r²SCAN gives Ge substituting for Al (next to 2 Ir and 6 Rh) in IrRh5Al6 [C2/m] (1 in 18) a substitutional energy of 2.13 eV.
HSE06 gives a (100)-oriented Ni1 Si1 Zr1 surface [Imm2] (7.8 Å thick) a DOS within ~0.2 eV of E<sub>F</sub> of 0.598 states/eV per atom.
r²SCAN+SOC predicts that a substitutional Ti impurity at the Y site in Sc1 Te2 Y2 [P4/mbm] (1 out of 12) has a DOS within ~0.4 eV of E<sub>F</sub> of 0.868 states/eV per atom.
mBEEF gives Bi2 Ca1 O4 [R-3m] (remark: doubtful: it includes the strain energy of another functional's geometry) a formation enthalpy of -1.83 eV per atom.